Calculated properties

At the r²SCAN+rVV10 level, the C24H18CuN2O8(101) surface (P-1) (terminated by OH (out of OH2) over C2OH (out of C3OH), C5O2H3 (out of C5O2NH4) and Cu, from the bulk band edges) shows an ionization potential of 5.8 eV.
At the HSE06 level, the Ba3Y2Cu2PtO10(001) surface (C2/m) (terminated by half a layer of O over Cu, from the bulk band edges) shows an ionization potential of 6.1 eV.
According to HSE06, the (010) surface of Ba8Ni6N7 (C2/c) (ending in 2 Ba over 2 N, from the bulk band edges) has an ionization potential of 2.7 eV.
At the HSE06 level, the Sr2CoSbO6(111) surface (C2/m) (terminated by 2 O over O, from the bulk band edges) shows an ionization potential of 7.3 eV.
According to r²SCAN, the Ru2Ge3(102) surface (P-4c2) (terminated by Ge over Ge and Ge, from the bulk band edges) has an ionization potential of 4.4 eV.
At the r²SCAN+U level, the calcite-type CrBO3(01-12) surface (terminated by half a layer of BO over O, from the bulk band edges) shows an ionization potential of 7.8 eV.
At the r²SCAN level, the brannerite-type ZnV2O6(201) surface (terminated by O over O, from the bulk band edges) shows an ionization potential of 8.7 eV.
According to r²SCAN, the trigonal CsNO3(10-10) surface (terminated by O over O, O and 2 N, from the bulk band edges) has an ionization potential of 6.3 eV.